Computed values

Sc2S2Se (Immm), (100) surface, 11.1 Å film by HSE12s → calculated smallest direct gap 2.134 eV
triclinic RuLaBa₂O₆ (No. 2), lutetium incorporated on the barium sublattice (Lu_{Ba}), 12.5% Lu by DFT-PBEsol (remark: not the ground state; doubtful) → net spin moment of the cell 11 μB
MgZrPdZn (F-43m), neutral missing Mg atom (v<sub>Mg</sub>), 32-site supercell, all Δμ = 0 relative to the elemental phases by OFR2 (remark: doubtful: it includes the strain energy of another functional's geometry) → formation energy 2.47 eV
WMoSeTe<sub>3</sub>, S substituting for Te (S<sub>Te</sub>) (site 1 of 3) in a sheet, 1 out of 18 by DFT (r2SCAN) (remark: doubtful) → electron affinity 3.95 eV
V<sub>4</sub>WIr<sub>5</sub> (110) (P4/mmm), 7.7 Å thick layer by hybrid DFT (HSE06) → density of states within about 0.2 eV of the Fermi level 0.805 states/eV per atom
La<sub>2</sub>YNi (110) (P4mm), 4.9 Å thick layer by SOGGA (remark: doubtful) → density of states within about 0.2 eV of the Fermi level 1.178 states/eV per atom
RuSi<sub>4</sub>P<sub>4</sub> (P1), Te substituting for P (Te<sub>P</sub>) (site 4 of 4), 1 out of 24 by DFT (r2SCAN) → substitution energy 2.73 eV
ScTaS<sub>4</sub> (P2/m) by rev-vdW-DF2 → density of states within about 0.4 eV of the Fermi level 0.115 states/eV per atom